Within PET-OMat-S (machine-learned potential), the (010) facet of HfTaNbC3 (space group Imm2) (film thickness 9.0 Å) is found to have a surface energy of 1.31 J/m2.
Within PBE+D3(BJ), V_Se[0] (next to 3 W) in ordered W0.5Mo0.5Se2 (space group P-6m2) (periodic cell with 24 atoms) is found to have a mean outward shift of the defect site's first shell of neighbours of -0.078 Å and a largest shift of a host atom of 0.096 Å.
wurtzite gallium arsenide was studied in GLLB-SC, where its computed smallest direct gap equals 1.155 eV. In the lab, GaAs (cubic, F-43m) shows a band gap of 1.4 eV (298 K).
Within DFT (PBE), a (11-20) slab of AuAg (thickness ≈ 9 Å, indexed as {110} in the underlying cubic cell, Zn substituted for the outermost Ag) is found to have a density of states within about 0.2 eV of the Fermi level of 0.319 states/eV per atom.